First-principles data

## gas-phase ion-pair formation e⁻ + Rh(CO)(CNMe) → Rh(CNMe)⁻ + CO⁺ + e⁻, CNMe: methyl isocyanide
ωB97M-V//ωB97X-D3(BJ) results
remark: not checked against measurements; unsure, as CCSD(T) disagrees
thermochemical reaction threshold ΔE(0 K): 15.52 eV

## gas-phase dissociative ionization e⁻ + InMe(OH) → InMe + OH⁺ + 2 e⁻
PBE0-D3(BJ)//ωB97X-D3(BJ) results
remark: not checked against measurements
thermochemical reaction threshold ΔE(0 K): 15.38 eV

## the gas-phase ion-pair formation e⁻ + CuHCl → CuCl⁺ + H⁻ + e⁻
CCSD(T)//ωB97X-D3(BJ) results
remark: not checked against measurements
thermochemical reaction threshold ΔE(0 K): 10.80 eV

## gas-phase dissociative ionization e⁻ + Zn(OMe) → Zn⁺ + OCH3 + 2 e⁻
PBE0-D3(BJ)//ωB97X-D3(BJ) results
remark: not checked against measurements
thermochemical reaction threshold ΔE(0 K): 10.38 eV

## the gas-phase dissociative electron attachment e⁻ + InMeBr2 → InMeBr + Br⁻
PBE0-D3(BJ)//ωB97X-D3(BJ) results
remark: not checked against measurements
thermochemical reaction threshold ΔE(0 K): 0.13 eV

## gas-phase dissociative ionization e⁻ + EtCp → C7H8 (SMILES CCC1=CC=C[C]1) + H⁺ + 2 e⁻, parent molecule: ethylcyclopentadienyl radical
B2GP-PLYP-D3(BJ)//ωB97X-D3(BJ) results
remark: not checked against measurements
thermochemical reaction threshold ΔE(0 K): 18.40 eV

## gas-phase ion-pair formation e⁻ + SiH3(vinyl) → SiH3⁻ + C2H3⁺ + e⁻
r2SCAN-D4//ωB97X-D3(BJ) results
remark: not checked against measurements
thermochemical reaction threshold ΔE(0 K): 11.24 eV

## the gas-phase ion-pair formation e⁻ + RuO2F → RuOF⁺ + O⁻ + e⁻
PBE0-D3(BJ)//ωB97X-D3(BJ) results
remark: not checked against measurements
thermochemical reaction threshold ΔE(0 K): 12.41 eV

## electron-impact fragmentation of SbF5 gas into the cation SbF4⁺ and the atomic anion F⁻
ωB97M-V//ωB97X-D3(BJ) results
remark: not checked against measurements
thermochemical reaction threshold ΔE(0 K): 10.77 eV

## the gas-phase ion-pair formation e⁻ + SnI2 → SnI⁺ + I⁻ + e⁻
PBE0-D3(BJ)//ωB97X-D3(BJ) results
remark: not checked against measurements
thermochemical reaction threshold ΔE(0 K): 6.74 eV

## the gas-phase dissociative ionization e⁻ + TiOCl2 → TiOCl⁺ + Cl + 2 e⁻
r2SCAN-D4//ωB97X-D3(BJ) results
remark: not checked against measurements
thermochemical reaction threshold ΔE(0 K): 12.60 eV

## reaction SiHClBr(g) + e⁻ → SiHBr⁺(g) + Cl(g) + 2e⁻
CCSD(T)//ωB97X-D3(BJ) results
remark: not checked against measurements
thermochemical reaction threshold ΔE(0 K): 12.30 eV

## reaction NbFCl2(g) + e⁻ → NbFCl⁺(g) + Cl(g) + 2e⁻
B2GP-PLYP-D3(BJ)//ωB97X-D3(BJ) results
remark: not checked against measurements
thermochemical reaction threshold ΔE(0 K): 12.49 eV

## the gas-phase dissociative ionization e⁻ + InH2(PH3) → InH(PH3) + H⁺ + 2 e⁻
r2SCAN-D4//ωB97X-D3(BJ) results
remark: not checked against measurements
thermochemical reaction threshold ΔE(0 K): 15.31 eV

## reaction HCOCl(g) + e⁻ → CHCl(g) + O⁻(g)
r2SCAN-D4//ωB97X-D3(BJ) results
remark: not checked against measurements; a ground state's spin is unsure
thermochemical reaction threshold ΔE(0 K): 6.29 eV

## electron-attachment-induced fragmentation of vapor-phase Si(O)H into SiO⁻ and neutral H
r2SCAN-D4//ωB97X-D3(BJ) results
remark: not checked against measurements
thermochemical reaction threshold ΔE(0 K): 0.89 eV

## the gas-phase dissociative ionization e⁻ + LaH(OMe)2 → LaH(OMe)⁺ + OCH3 + 2 e⁻
ωB97M-V//ωB97X-D3(BJ) results
remark: not checked against measurements
thermochemical reaction threshold ΔE(0 K): 9.90 eV

## gas-phase ion-pair formation e⁻ + InMe2(NHMe) → InMe(NHMe)⁺ + CH3⁻ + e⁻
PBE0-D3(BJ)//ωB97X-D3(BJ) results
remark: not checked against measurements
thermochemical reaction threshold ΔE(0 K): 8.83 eV

## gas-phase dissociative electron attachment e⁻ + AlH(SiMe3) → Al(SiMe3) + H⁻
r2SCAN-D4//ωB97X-D3(BJ) results
remark: not checked against measurements
thermochemical reaction threshold ΔE(0 K): 1.90 eV

## electron-impact fragmentation of FeI2(CO)4 gas into the cation FeI(CO)4⁺ and the atomic anion I⁻
B2GP-PLYP-D3(BJ)//ωB97X-D3(BJ) results
remark: not checked against measurements
thermochemical reaction threshold ΔE(0 K): 6.88 eV

## reaction GeHFCl(g) + e⁻ → GeHCl⁺(g) + F(g) + 2e⁻
r2SCAN-D4//ωB97X-D3(BJ) results
remark: not checked against measurements
thermochemical reaction threshold ΔE(0 K): 13.26 eV

## EI fragmentation pathway SrO + e⁻ → Sr⁺ + O + 2e⁻ (gas phase)
CCSD(T)//ωB97X-D3(BJ) results
remark: not checked against measurements
thermochemical reaction threshold ΔE(0 K): 9.80 eV

## gas-phase EI fragmentation Mg(NH2) + e⁻ → [NH2]⁺ + Mg + 2e⁻
CCSD(T)//ωB97X-D3(BJ) results
remark: not checked against measurements
thermochemical reaction threshold ΔE(0 K): 13.05 eV

## gas-phase dissociative ionization e⁻ + GeMe2(tBu) → GeMe2 + tBu⁺ + 2 e⁻
PBE0-D3(BJ)//ωB97X-D3(BJ) results
remark: not checked against measurements; a structure keeps a stray imaginary mode
thermochemical reaction threshold ΔE(0 K): 8.43 eV